Simulation summary

r²SCAN predicts that ZrNi4Au (F-43m) has an abs(m_spin) on Ni (SOC) of 0.26 Bohr magnetons and a total spin magnetic moment with spin-orbit coupling of 0.79 μB per formula unit.